TaWS4 in #187 | r²SCAN+rVV10 | D(E) averaged from about 0.4 eV below to about 0.4 eV above EF: 0.320 states/eV per atom
A15 Nb3Ge in #223 | GGA-PBEsol (remark: doubtful) | D(E) averaged from about 0.4 eV below to about 0.4 eV above EF: 1.011 states/eV per atom
RbFe2Bi2 in #139 | GGA-PBEsol | D(E) averaged from about 0.4 eV below to about 0.4 eV above EF: 0.525 states/eV per atom | spin polarisation of the electronic states near the Fermi level: 0.85 % | maximum atom-resolved spin moment: 2.252 μB
CaMn2Sb2 in #164, biaxially strained by -2.4% in the ordered crystal's own (0001) plane | DFT-LDA (remark: doubtful) | D(E) averaged from about 0.4 eV below to about 0.4 eV above EF: 0.445 states/eV per atom
Hf3NbC4 in R-3m | r²SCAN+rVV10 | D(E) averaged from about 0.4 eV below to about 0.4 eV above EF: 0.211 states/eV per atom
Pd3P in #62, Te_P, on 1 of 8 sublattice sites | GGA-PBE | D(E) averaged from about 0.4 eV below to about 0.4 eV above EF: 0.393 states/eV per atom
Ca6BiSiN2 in #225, neutral Bi_Si, 40 atoms/cell | rev-vdW-DF2 | D(E) averaged from about 0.4 eV below to about 0.4 eV above EF: 0.397 states/eV per atom
InPtZn in #74 | GGA-PBE | D(E) averaged from about 0.4 eV below to about 0.4 eV above EF: 0.332 states/eV per atom
L12 FeNi3 in Pm-3m | BLYP | D(E) averaged from about 0.4 eV below to about 0.4 eV above EF: 0.835 states/eV per atom | spin polarisation of the electronic states near the Fermi level: -62.54 % | maximum atom-resolved spin moment: 2.769 μB [expt.: ordered moment = 2.97 μB (Cu3Au type, for Fe, ordered, neutron diffraction)]
Ti2Mo5 in Fmmm, Ta substituting for Mo (next to 6 Mo and 2 Ti), 10% Ta | r2SCAN meta-GGA | D(E) averaged from about 0.4 eV below to about 0.4 eV above EF: 0.835 states/eV per atom
Hf3Ta3BC5 in Cm, Ti substituting for Ta (next to 1 B and 5 C), 11.1% Ti | GGA-PBE | D(E) averaged from about 0.4 eV below to about 0.4 eV above EF: 0.255 states/eV per atom
fluorite-type NiSi2, Zn_Ni, 12.5% Zn substitution | RPBE | D(E) averaged from about 0.4 eV below to about 0.4 eV above EF: 0.318 states/eV per atom